DFT results

Sr2Pd4P3 (strontium palladium phosphide) in #119 by r2SCAN => reflectance (450 nm) 35 %, reflectance (550 nm) 40 %, reflectance (633 nm) 49 %, reflectance (650 nm) 49 %
CsRbAgP (cesium rubidium silver phosphide) in #40 by r²SCAN+rVV10 shifted to the HSE06 gap => computed onset above band gap 0.33 eV, onset of direct absorption at 10 per μm 2.42 eV, direct absorption at 589 nm 1.9 per μm, efficiency of an ideal solar cell 0.5 μm thick by direct absorption 21.9 %
Ba2InSbSe5 in #36, 121Sb Mössbauer spectroscopy by r²SCAN+rVV10 => isomer shift against InSb (Sb) -7.42 mm/s, quadrupole coupling (Sb) 5.93 mm/s, field gradient Vzz (Sb) -13.5 ×10²¹ V/m², field gradient's asymmetry (Sb) 0.08
Ba2Al3Si (barium aluminum silicide) in #25 by r2SCAN => nearest neighbours (Al–Si) 2.51 Å, nearest neighbours (Al–Al) 2.58 Å, nearest neighbours (Ba–Al) 3.60 Å, nearest neighbours (Ba–Si) 3.64 Å
H6SiSr in #166 by r2SCAN => field gradient Vzz (Sr) -0.52 ×10²¹ V/m², field gradient's asymmetry (Sr) 0.00, quadrupole coupling size (Sr) 3.83 MHz, highest NQR line (Sr) 0.639 MHz, field gradient Vzz (Si) -0.89 ×10²¹ V/m², field gradient's asymmetry (Si) 0.00
ordered Hf0.5Zr0.5S2 in #12 by r²SCAN+rVV10 => elastic constant (C44) 56.4 GPa, elastic constant (C55) 8.8 GPa, elastic constant (C66) 5.5 GPa, elastic constant (C15) 1.9 GPa, elastic constant (C25) -2.0 GPa, elastic constant (C35) -21.6 GPa
CaCrF5 (calcium chromium fluoride) in #15 by r²SCAN+U => mean electron effective mass 2.20 m_e
Mg2Ag3Ge (magnesium silver germanide) in #194 by r2SCAN => nearest neighbours (Ag–Ge) 2.67 Å, nearest neighbours (Mg–Ag) 3.06 Å
Cs2NaRhH6 in P-3m1 by r2SCAN => mean electron effective mass 0.94 m_e
V-W-Cr compound V3WCr in #12 by r2SCAN => volume 13.3 Å³/atom
CsCl3 (cesium chloride) in #62 by r²SCAN+rVV10 => mean electron effective mass 27.00 m_e
C14H20MnN2O10 in #2 by r²SCAN+rVV10 shifted to the HSE06 gap => refractive index at long wavelengths 1.68, electronic permittivity 2.81, refractive index at 589 nm 1.70, birefringence at long wavelengths 0.338, birefringence at 589 nm 0.374, Abbe number 33
Ni5SiBi in P4/mmm by r2SCAN => bulk modulus 170 GPa
Na2TaCl6 (sodium tantalum chloride) in #14 by r²SCAN+rVV10 => formation energy -1.83 eV/atom
Fe-Co-Al compound Fe2CoAl in #71 by r2SCAN => mean Bader basin volume (Fe) 12.7 Å³, mean Bader basin volume (Co) 15.3 Å³, mean Bader basin volume (Al) 6.8 Å³
Br3ClPu in #74 by r²SCAN+rVV10 => mean Bader basin volume (Pu) 19.2 Å³, mean Bader basin volume (Br) 38.1 Å³, mean Bader basin volume (Cl) 31.7 Å³
Ni12AlSi3 (nickel aluminum silicide) in #123 by r2SCAN (remark: metallic, and in good metals electrons carry most of the heat) => bulk over shear modulus 1.96, longitudinal sound speed 6.94 km/s, transverse sound speed 3.82 km/s, mean sound speed 4.26 km/s, Debye temperature 578 K, minimum lattice thermal conductivity 1.7 W/(m K)
La-Pt-Ga compound LaPtGa in #187 by r2SCAN => states at the Fermi level per eV per atom of its element (La 5d) 0.54, states at the Fermi level per eV per atom of its element (La 4f) 0.11, states at the Fermi level per eV per atom of its element (Pt 5d) 0.24, states at the Fermi level per eV per atom of its element (Ga 4s) 0.054, states at the Fermi level per eV per atom of its element (Ga 4p) 0.72
Ba-Pt-Sn compound BaPt2Sn2 in #12, 119Sn Mössbauer spectroscopy by r2SCAN => isomer shift against CaSnO3 or SnO2 (Sn) 1.89 mm/s, quadrupole splitting (Sn) -1.13 mm/s, field gradient Vzz (Sn) 13.7 ×10²¹ V/m², field gradient's asymmetry (Sn) 0.11
Li-In compound Li13In3 in #227 by r2SCAN => interband ε2 (0.5 eV) 121, interband ε2 (0.75 eV) 123, interband ε2 (1 eV) 60, interband ε2 (1.25 eV) 31, interband ε2 (1.5 eV) 16, interband ε2 (2 eV) 4.5
LaAcNb2O8 (lanthanum actinium niobium oxide) in #82 by r2SCAN => mean Bader charge (La) 2.26 e, mean Bader charge (Ac) 2.37 e, mean Bader charge (Nb) 2.74 e, mean Bader charge (O) -1.27 e
K3SrNp2O9 (potassium strontium neptunium oxide) in #156 by r²SCAN+U => mean Bader basin volume (K) 19.5 Å³, mean Bader basin volume (Sr) 16.3 Å³, mean Bader basin volume (Np) 13.7 Å³, mean Bader basin volume (O) 16.1 Å³
V7Se12 (vanadium selenide) in #12 by r²SCAN+rVV10 => elastic constant (C44) 16.5 GPa, elastic constant (C55) 14.0 GPa, elastic constant (C66) 49.9 GPa, elastic constant (C15) 1.1 GPa, elastic constant (C25) -0.8 GPa, elastic constant (C35) 0.2 GPa
La4RhSb (lanthanum rhodium antimonide) in #15 by r2SCAN => volume 30.9 Å³/atom